First-principles data

According to r2SCAN on HSE06 geometries, Ca on Al's site next to Zn on Al's site in wurtzite AlN (P63mc) (charge +1, spin 3/2, about Cs symmetry, nucleus: N with 3 Al at 1.90 to 1.95 Å and 1 Ca at 2.22 Å, with the most spin, mean of 2 alike) (remark: a state with opposed spins is lower; the ground state is unsure; in a test radical the isotropic part was over 25% off the all-electron value) has an isotropic part of the nitrogen-14 hyperfine tensor of 13.5 MHz and a dipolar hyperfine coupling T of ¹⁴N (A∥ = A_iso + 2T) of 10.8 MHz.
According to PBEsol on HSE06 geometries, a Mo substitutional on Ga (Mo_Ga) in wurtzite GaN (P6_3mc, no. 186) (charge +1, spin 1, about C3v symmetry, nucleus: N with 1 Mo at 1.97 Å and 3 Ga at 1.98 to 1.99 Å, 1.97 Å from the atom with the most spin, mean of 3 alike) has an isotropic part of the nitrogen-14 hyperfine tensor of -2.28 MHz, a dipolar hyperfine coupling T of ¹⁴N (A∥ = A_iso + 2T) of -0.71 MHz, a ¹⁴N NQCC of -0.55 MHz and a Voronoi spin population of the atom of 0.066 electrons.